Calculated properties

## monoclinic KH3O2 (P21/c), Ba at the K position (Ba_K), 1/8 substitution
HSE06 hybrid DFT results
remark: doubtful: the cell isn't fully relaxed
computed widest band gap in the vicinity of the Fermi level: 5.539 eV
computed HOMO-LUMO gap: 0.000 eV